Computed values

Task: estimate the r²SCAN result for Al diffusion along the coincidence interface of Cu(111) with Ti(0001) (matched at 4:3 surface cells, rotated by 30°, Ti strained by -0.6% and -0.6%) (remark: this method missed its lab check; an idealized interface).
Answer: migration barrier of the pair of substitutional Al and a vacancy on Cu sites (along [-101]) 0.93 eV and migration barrier of the pair of substitutional Al and a vacancy on Cu sites (along [1-21]) 0.93 eV